With LAK on r²SCAN geometries, we obtain for a Ga atom (bonded to 4 O; 3.92 Å from the defect) at an O vacancy (charge +2; the missing O was bonded to 2 In and 1 Zn; nearest metals In at 2.2 Å, Ga at 2.4 Å, Zn at 2.7 Å, Ga at 3.0 Å and In at 3.0 Å) in amorphous InGaZnO4 (a-InGaZnO4) (remark: such values missed their lab check; a learned potential made the glass; the sign means little, as η is near 1) a ⁷¹Ga quadrupolar coupling constant C_Q of -8.8 MHz.
With HSE06 on r²SCAN geometries, we obtain for an O atom (bonded to 1 In, 1 Ga and 2 Zn; 3.55 Å from the defect) at an O vacancy holding one H (charge -1; as H on metal; the missing O was bonded to 2 In and 1 Ga; nearest metals Ga at 1.7 Å, In at 2.1 Å, Zn at 2.7 Å, In at 3.4 Å and Zn at 3.5 Å) in amorphous In-Ga-Zn oxide (In:Ga:Zn = 4:2:3) (remark: such values missed their lab check; a learned potential made the glass; it may ionize in a larger cell; metals trap two of the electrons, and in HSE06 such forms are almost never as stable as charge +1; includes a lasting rearrangement of the glass) a ¹⁷O quadrupole coupling C_Q (eQV_zz/h) of -3.30 MHz.
With DFT (LDA), we obtain for wz-GaN with Sc on 50% of all cation sites, ordered into alternate cation layers along c (Ga24Sc24N48 cell at zero stress, uniform ferroelectric switching through the h-BN-like structure) a ½ΔP on switching, c-axis component of 108.4 μC cm⁻².
With rev-vdW-DF2, we obtain for the elementary step SiH2CH2CHCH2* + * → SiHCH2CHCH2* + H* on CoSi2(111) with Si termination a breaking Si-H bond distance at the TS of 2.19 Å, an absolute value of the transition-state imaginary frequency, frozen slab of 195 cm^-1, a Bader charge on the adsorbate in the transition state (net) of -1.06 e and a ΔE_ZPE‡ for the forward reaction of -0.06 eV.
Calculations on P at the Σ11(332)[1-10] STGB in bcc Mo (solute coverage 1.07 atoms/nm²) with RPBE (remark: the same calculation in r2SCAN missed its lab check) yield a segregation energy at the most stable site, relative to the most stable site in bulk Mo (negative = bound) of -1.32 eV.
With detailed balance with unit sticking on r²SCAN+rVV10//rev-vdW-DF2, we obtain for adsorbed SiCl3CH3 on W(110) (remark: the same calculation in rev-vdW-DF2 missed its lab check on binding energies) a desorption rate constant at 200 °C, log10(k/s⁻¹) of 8.5, a desorption rate constant at 300 °C, log10(k/s⁻¹) of 9.7 and a desorption rate constant at 400 °C, log10(k/s⁻¹) of 10.6.
Calculations on ion-pair production in the gas phase (e + MoO(OH) → MoO⁺ + OH⁻ + e) with ωB97M-V//ωB97X-D3(BJ) (remark: not checked against measurements; a ground state's spin is unsure) yield an Eth (thermochemical, 0 K) of 10.78 eV.
With r²SCAN+rVV10, we obtain for anatase TiO2 (001) (bulk I41/amd, free-standing slab, 6 cation layers) (2×2 cell, with 1 × (O replaced by 2 Cl) on each face per 57 Å² cell) (remark: not checked against measurements; the k-mesh can miss a band edge) an electron affinity measured from the bulk EC to the mean of the two surface vacuum levels of 6.00 eV.
Calculations on the elementary step CHCHC* + * → CHCC* + H* on Al3Ta(110) with Al termination with rev-vdW-DF2 (remark: not checked against measurements) yield an energy change of the surface reaction, each species adsorbed on its own of 0.34 eV.
Calculations on In_i in ZrHfO4 [Pc, #7] (ordered alloy, lowest-energy configuration along the migration path) with DFT-HSE06 (remark: depends on the cell's size; a rival form or path lies close; not checked against measurements) yield a lowest principal elastic dipole moment at charge +3 and EF = Ev (positive sign: defect expands the lattice) of 26.1 eV, a middle eigenvalue of the elastic dipole tensor, charge state +3, EF at the valence band maximum (positive for lattice expansion) of 31.6 eV and a maximum eigenvalue of the elastic dipole tensor Pij for q = +3 and EF = E_VBM (positive = expansive) of 50.1 eV.
Calculations on the Sn-vacancy defect in suspended monolayer SnSe with the puckered, black-phosphorus-like structure with DFT-HSE06 (remark: depends on the cell's size; one charge is never the lowest in HSE06 (negative U); such values missed their lab check) yield a trap level Et − Ev (0/+) of -0.32 eV, a trap depth Ec − Et (0/+) of 1.92 eV, a (+1/0) charge transition level relative to the vacuum level of -5.09 eV, a trap level Et − Ev (−/0) of 0.69 eV, a trap depth Ec − Et (−/0) of 0.91 eV and a (0/-1) charge transition level relative to the vacuum level of -4.09 eV.
With harmonic transition-state theory on rev-vdW-DF2, we obtain for the reaction Ru(EtCp)* → Ru* + (EtCp)* on Al-terminated RuAl(100) (remark: this method missed its lab check on barriers; no saddle, and the path may rise further) a log10 of the forward rate coefficient in s⁻¹ at 200 °C of -4.4, a log10 of the forward rate coefficient in s⁻¹ at 300 °C of -1.3, a log10 of the forward rate coefficient in s⁻¹ at 400 °C of 0.9 and a lg(k_rev/s⁻¹) at 300 °C, site-normalised, unit coverages of 11.3.
Calculations on epsilon-InNi [P6/mmm, #191] (structure optimized with r2SCAN) with DFT-HSE06 yield a ⟨vF⟩ of 9.68 ×10⁵ m/s.
With r²SCAN+rVV10, we obtain for wurtzite AlN with Ga on 33.3% of the cation sites (stress-free, one quasi-random Al32Ga16N48 cell, uniform polarization reversal through the layered hexagonal structure) a transition-state cell volume normalized per cation site of 20.28 Å3, a (c/a)_TS of 1.310 and a calculated electronic band gap (at the transition state) of 3.14 eV.
Calculations on CH2NH2(a) → CHNH2(a) + H(a) on the Co(0001) facet with optB88-vdW//rev-vdW-DF2 (remark: the same calculation in rev-vdW-DF2 missed its lab check) yield an intrinsic activation energy of the surface step, from the adsorbed reactant of 0.58 eV.
With ωB97X-D3(BJ), we obtain for gaseous Zr(SH)3 (name: tris(sulfanyl)zirconium) a zero-point energy of 0.694 eV, a lowest harmonic vibrational frequency of 53 cm^-1 and a highest harmonic frequency of 2719 cm^-1.